compound & space group & case & theory & remark & result \\
\hline
tetragonal Hf1 Nb1 O4 & I4$_{1}$/amd & +0.75% biaxial strain parallel to (100) & PET-OMAD-S (machine-learned potential) & - & E(ε) − E(0) 2.087 meV/atom; average in-plane stress (tensile positive) 4.295 GPa \\
monoclinic Al1 As5 In6 Sb2 & Cm & - & TPSS & doubtful: it includes the strain energy of another functional's geometry & enthalpy of formation -0.2 eV/atom \\
orthorhombic O5 Sn1 W1 & Pmn2$_{1}$ & - & GGA-PBEsol & - & V/N 14 Å3/atom \\
trigonal Al1 B1 N2 & P3m1 & - & GGA-PBE & without LO-TO splitting & ω$_{max}$(Γ) 1168 cm-1 \\
orthorhombic O6 Sn1 Sr2 Zr1 & Amm2 & - & GGA-PBE & - & enthalpy of formation -2.7 eV/atom \\
Mo1 Se2 & - & atomically thin sheet, +1% in-plane biaxial strain & DFT-LDA & - & CBM depth below vacuum 4.1 eV \\
tetragonal Co1 Mn1 Sn4 & I422 & +2.25% biaxial strain parallel to (110) & MACE-MPA-0 (machine-learned potential) & - & E(ε) − E(0) 9.001 meV/atom; average in-plane stress (tensile positive) 3.118 GPa \\
alpha-LiFeO2-type LiInO$_{2}$ & - & +2.4% biaxial strain parallel to (001) & PET-MAD-S 1.6 (machine-learned potential) & - & V/N 11 Å3/atom \\